First-principles data

[MACE-MPA-0 (machine-learned potential)] RbAu₃S₂ (No. 12): heat of formation = -0.31 eV atom⁻¹
[DFT (PBE)] MgCoO₂ (No. 160) (remark: not the ground state): heat of formation = -1.64 eV atom⁻¹
[r2SCAN meta-GGA] Ti₄WC₂N₃ (No. 160): heat of formation = -1.31 eV atom⁻¹
[vdW-DF-cx] HZO (No. 65) (remark: doubtful: it includes the strain energy of another functional's geometry): heat of formation = -3.63 eV atom⁻¹
[PET-OMat-S (machine-learned potential)] Rb₂CuSbCl₆ (No. 164): heat of formation = -1.37 eV atom⁻¹
[LAK] SrCrO4 (I41/amd) (remark: doubtful: it includes the strain energy of another functional's geometry): heat of formation = -2.51 eV atom⁻¹; vs experiment: SrCrO4 (monoclinic, P21/c): formation enthalpy = -1435 kJ/mol, or -2.479 eV/atom
[PET-OMat-S (machine-learned potential)] NaCsSe (No. 129): heat of formation = -0.80 eV atom⁻¹
[DFT (PBE)] Ba₂LaTaO₆ (No. 148): heat of formation = -3.09 eV atom⁻¹
[DFT-LDA] zirconium dioxide (No. 29) (remark: doubtful): heat of formation = -3.88 eV atom⁻¹; vs experiment: ZrO2 (phase not stated): formation enthalpy = -1100.6 kJ/mol (298 K)
[DFT (PBEsol)] SrAl₂SnO₆ (No. 121): heat of formation = -2.52 eV atom⁻¹
[BLYP] MnFe₂Ni₃ (No. 12) (remark: doubtful: it includes the strain energy of another functional's geometry): heat of formation = 0.01 eV atom⁻¹
[optB88-vdW] KCo₂Mg₉ (No. 191): heat of formation = 0.07 eV atom⁻¹